First-principles data

triclinic RbSO4F in P-1 by r2SCAN + SOC → valence-band spin splitting 0.00 meV, linear spin-splitting coefficient for holes 0.00 eV Å, conduction-band spin splitting 0.00 meV, spin-splitting strength α in the conduction band 0.00 eV Å
rhombohedral CuSiO3·H2O in R-3 by r²SCAN → single-crystal elastic constant C15 5.6 GPa
tetragonal GdAgS2 in P4_12_12 by r²SCAN → ab-plane hole mass 1.1 mₑ, hole effective mass along the c axis 2.8 mₑ
tetragonal Ca2AgSb in P4/mmm by r2SCAN+rVV10 → interband part of Im ε(ω) at a photon energy of 0.5 eV 20, interband part of Im ε(ω) at a photon energy of 0.75 eV 17, interband part of Im ε(ω) at a photon energy of 1 eV 17, interband part of Im ε(ω) at a photon energy of 1.25 eV 26, interband part of Im ε(ω) at a photon energy of 1.5 eV 25, interband part of Im ε(ω) at a photon energy of 2 eV 10
orthorhombic Ba5Pt2AlO11 in Pnma by HSE → computed band gap E_g 0.78 eV
tetragonal La2TiPd3Sn4 in P-4m2 by r²SCAN → average atomic basin volume of lanthanum from Bader analysis 23.6 Å³, average atomic basin volume of titanium from Bader analysis 13.5 Å³, average atomic basin volume of palladium from Bader analysis 23.4 Å³, average atomic basin volume of tin from Bader analysis 25.0 Å³
orthorhombic VCrRu in Amm2 by r²SCAN → single-crystal elastic constant C44 98.0 GPa, single-crystal elastic constant C55 108 GPa, single-crystal elastic constant C66 117 GPa
monoclinic Cs2NdSmSe4 in P2/m by r2SCAN+rVV10 (remark: 4f levels left out) → distance to the convex hull 2 meV per atom, density ρ 5.40 g/cm3
rhombohedral SrMgPd2 in R-3m by r²SCAN (remark: metallic, and in good metals electrons carry most of the heat) → electronic thermal conductivity LσT at 300 K (Wiedemann–Franz) 71 W/mK, B/G ratio 1.91, P-wave velocity V_P 3.70 km s⁻¹, transverse speed of sound 2.05 km s⁻¹, average sound speed v_avg 2.29 km s⁻¹, Debye temperature θ_D 239 K, κ_L,min 0.53 W/mK
RbNaN4 in I41/amd by r²SCAN → magnetic moment on the nitrogen atom 0.13 μ_B
olivine LiNiAsO4 by r2SCAN+U shifted to the HSE06 gap → refractive index along the a axis at 589 nm 1.84, refractive index n along [010] at λ = 589 nm 1.82, refractive index n_c at 589 nm 1.88
orthorhombic BaCa2MgTe4 in Cmcm by r2SCAN+rVV10 → G-modulus 14.9 GPa, modulus of elasticity 39.2 GPa, Poisson's ratio σ 0.32, density ρ 4.56 g/cm3, hydrostatic bulk modulus 35.5 GPa, Ranganathan–Ostoja-Starzewski anisotropy index 3.2
cubic HfZrMnFe in F-43m by r2SCAN + SOC → orbital magnetic moment of hafnium with spins along the a axis -0.038 μ_B, orbital magnetic moment of zirconium with spins along the a axis -0.034 μ_B, orbital magnetic moment of manganese with spins along the a axis -0.030 μ_B, orbital magnetic moment of iron with spins along the a axis 0.059 μ_B
ZrCu2Al2 in P4/nmm by r²SCAN → L* value 73, CIE 1976 a* coordinate 1, CIELAB b* 0.00, CIELAB chroma C* 1
rhombohedral Zr3MoAl8 in R3m by r²SCAN → plasma energy 2.95 eV, root mean square (RMS) electron velocity on the Fermi surface 4.07 ×10⁵ m/s, ρ_0λ product 24.9 ×10⁻¹⁶ Ω m², lowest free-carrier plasma energy 2.91 eV, largest principal plasma frequency 2.97 eV, figure of merit ρλ along the optimal transport axis 24.2 ×10⁻¹⁶ Ω m²
cubic Y2O3 in Ia-3 by r2SCAN shifted to the HSE06 gap → E_onset (direct absorption, α = 10/μm) 6.44 eV, direct absorption coefficient at 589 nm 0.00 per μm, ideal solar conversion efficiency of a 0.5 micron thick PV cell without phonon-assisted absorption 0.0 %
tetragonal Y2MgBi in P4/mmm by r2SCAN+rVV10 → yttrium electric field gradient (V_zz) -0.57 ×10²¹ V/m², EFG asymmetry parameter η at the Y site 0.20, magnesium electric field gradient (V_zz) 1.71 ×10²¹ V/m², EFG asymmetry parameter η at the Mg site 0.01, unsigned quadrupole coupling constant (QCC) of Mg 8.23 MHz, highest Mg NQR frequency 2.47 MHz
tetragonal Fe2TiGa in P4/mmm by r²SCAN → maximum spin moment within an atomic sphere 2.30 μ_B
trigonal BaTiP2S8 in P-3 by r2SCAN + SOC → r²SCAN energy gap with spin-orbit interaction 0.96 eV
monoclinic PdAgAu in C2/m by r²SCAN → volume 16.5 Å3/atom
tetragonal TbOAt in P4/nmm by r2SCAN+rVV10 → m_e* in the ab plane 2.2 mₑ, electron effective mass along [001] 0.92 mₑ
rhombohedral RuRh2Pd in R-3m by r²SCAN → absorption cross section per particle volume (C_abs/V) for a small sphere immersed in water, 400 to 700 nm 6.9 μm²/μm³, absorption cross section per particle volume (C_abs/V) for a small sphere immersed in water, 700 to 1350 nm 1.3 μm²/μm³
tetragonal MgCdZn2Se4 in I-42m by r2SCAN+rVV10 → conduction-band effective mass 0.15 mₑ
C15H20BrNO3 in P21 by r2SCAN+rVV10 → volume 9.0 Å3/atom
HfNbAl4 in F-43m by r²SCAN → NN Al–Al separation 2.58 Å, first-neighbor distance r(Hf–Al) 3.04 Å, first-neighbor distance r(Nb–Al) 3.04 Å
monoclinic Sr2AgGaF8 in C2/m by r²SCAN → silver electric field gradient (V_zz) -16.6 ×10²¹ V/m², EFG asymmetry parameter η at the Ag site 0.60, strontium electric field gradient (V_zz) -5.93 ×10²¹ V/m², EFG asymmetry parameter η at the Sr site 0.51, unsigned quadrupole coupling constant (QCC) of Sr 43.7 MHz, highest Sr NQR frequency 7.13 MHz
tetragonal ZrMo in P4/nmm by r²SCAN → plasma energy 5.23 eV, root mean square (RMS) electron velocity on the Fermi surface 4.76 ×10⁵ m/s, ρ_0λ product 9.09 ×10⁻¹⁶ Ω m², lowest free-carrier plasma energy 4.36 eV, largest principal plasma frequency 5.62 eV, figure of merit ρλ along the optimal transport axis 7.77 ×10⁻¹⁶ Ω m²
tetragonal Ti5Si2Te in I4/mcm by r²SCAN (remark: metallic, and in good metals electrons carry most of the heat) → B/G ratio 1.45, P-wave velocity V_P 7.07 km s⁻¹, transverse speed of sound 4.23 km s⁻¹, average sound speed v_avg 4.68 km s⁻¹, Debye temperature θ_D 550 K, κ_L,min 1.3 W/mK
tetragonal Ba2Ag3Al4Ge in P-4m2 by r²SCAN → unsigned quadrupole coupling constant (QCC) of Ge 43.7 MHz, highest Ge NQR frequency 7.28 MHz
monoclinic PtSO4 in C2/c by r2SCAN + SOC → valence-band spin splitting 0.00 meV, linear spin-splitting coefficient for holes 0.00 eV Å, conduction-band spin splitting 0.00 meV, spin-splitting strength α in the conduction band 0.00 eV Å
monoclinic Pd5Cu2Ag5 in C2/m by r²SCAN → first-neighbor distance r(Pd–Cu) 2.71 Å, first-neighbor distance r(Pd–Ag) 2.74 Å, first-neighbor distance r(Cu–Ag) 2.77 Å
CuFeF6 in Fm-3m by r2SCAN+U → occupation n_3d per Cu atom 8.6, normalized first moment of the occupied Cu 3d projected density of states about the VBM -4.61 eV, occupation n_3d per Fe atom 5.5, normalized first moment of the occupied Fe 3d projected density of states about the VBM -4.88 eV, occupation n_2p per F atom 5.7, normalized first moment of the occupied F 2p projected density of states about the VBM -1.94 eV